Computed values

[r2SCAN+rVV10] GeTeS (I-42d): magnetization M = 0.00 μ_B/atom
[r2SCAN] Ba2Fe3O6(O2) (I-42m), (110) surface (remark: may be polar): γ_surf = 0.71 J/m^2
[r2SCAN] Fe₃MoSc₂ (P6₃/mmc): max. atomic moment = 2.37 Bohr magnetons, μ_0M = 0.00 T, magnitude of the spin polarisation P at the Fermi energy = 0.00 %, lowest energy among non-FM spin configurations, referenced to FM = -59 meV per magnetic atom
[HSE06] TiBi₂O₅ (P4mm): calculated E_g^dir = 3.17 eV